Formula & System & Method & Remark & Energy relative to AbC AbbA stacking [meV per unit cell] & van der Waals gap (distance between facing atomic planes) [angstrom] & Potential step (top vacuum minus bottom vacuum) [mV] \\
\hline
bilayer of GaSe-type GaInS2 (S-Ga-In-S from the bottom) on SnS2 midway between AbC AbbA and AbC BccB stacking & registry given bottom first, anions in caps, strained to a shared lattice constant a & r2SCAN+rVV10 & not checked against measurements & 15.36 & 3.220 & -402.6 \\